| crystal | symmetry | theory | remark | result |
|---|---|---|---|---|
| BaCdO2 | R-3m | PET-OMAD-S (machine-learned potential) | - | Hill-averaged shear modulus GH 20.66 GPa; VRH Young's modulus 57.78 GPa; stiffness matrix element C11 126.4 GPa; stiffness matrix element C12 91.98 GPa; stiffness matrix element C13 66.37 GPa; stiffness matrix element C33 149.4 GPa |
| Pt3S | Cmcm | MACE-MPA-0 (machine-learned potential) | doubtful: it relaxed to a cell whose proportions differ from the given one's by over 8% | Hill-averaged shear modulus GH 30.60 GPa; VRH Young's modulus 85.64 GPa; Poisson's ratio (Voigt–Reuss–Hill average) 0.399; polycrystalline longitudinal elastic wave velocity vl 3.430 km/s; S-wave velocity of the polycrystalline material 1.405 km/s; ΘD (elastic) 185.9 K |
| ordered Hg0.5Cd0.5S0.5Se0.5 | #186 | PET-OMat-S (machine-learned potential) | - | Hill-averaged shear modulus GH 14.94 GPa; VRH Young's modulus 40.48 GPa; stiffness matrix element C11 67.06 GPa; stiffness matrix element C12 39.20 GPa; stiffness matrix element C13 31.69 GPa; stiffness matrix element C33 78.05 GPa |
| ordered InP0.4Sb0.6 | #44 | PET-MAD-S 1.6 (machine-learned potential) | - | Hill-averaged shear modulus GH 23.71 GPa; VRH Young's modulus 61.42 GPa; Poisson's ratio (Voigt–Reuss–Hill average) 0.295; empirically estimated Vickers hardness 3.581 GPa; polycrystalline longitudinal elastic wave velocity vl 3.893 km/s; S-wave velocity of the polycrystalline material 2.099 km/s |
| C2TiV | #187 | PET-OMAD-S (machine-learned potential) | - | Hill-averaged shear modulus GH 92.19 GPa; VRH Young's modulus 242.8 GPa; Poisson's ratio (Voigt–Reuss–Hill average) 0.317 |
| Ga3InN3Sb | #6 | PET-OMat-S (machine-learned potential) | - | Hill-averaged shear modulus GH 20.16 GPa; VRH Young's modulus 53.32 GPa; Poisson's ratio (Voigt–Reuss–Hill average) 0.323; polycrystalline longitudinal elastic wave velocity vl 3.756 km/s; S-wave velocity of the polycrystalline material 1.922 km/s; ΘD (elastic) 242.2 K |
| zinc-blende magnesium sulfide | - | DFT-PBEsol | - | Hill-averaged shear modulus GH 18.25 GPa; VRH Young's modulus 49.59 GPa; stiffness matrix element C11 71.29 GPa; stiffness matrix element C12 52.03 GPa; stiffness matrix element C44 27.96 GPa |
| AgF8Y2 | #12 | PET-MAD-S 1.6 (machine-learned potential) | - | Hill-averaged shear modulus GH 26.79 GPa; VRH Young's modulus 69.48 GPa; Poisson's ratio (Voigt–Reuss–Hill average) 0.297; polycrystalline longitudinal elastic wave velocity vl 4.516 km/s; S-wave velocity of the polycrystalline material 2.428 km/s; ΘD (elastic) 330.7 K |